- Ga_Ni substitutional defect in amorphous Ni60Nb40, mean over sites: RPBE on r²SCAN geometries (remark: not checked against measurements; a learned potential made the glass; only 2 sites gave a value; sites were chosen for an easy hop of the host's atom) energy gained on bringing a Ni vacancy from far away to a neighbouring site 0.14 eV, vacancy-mediated migration barrier into an adjacent Ni vacancy 0.06 eV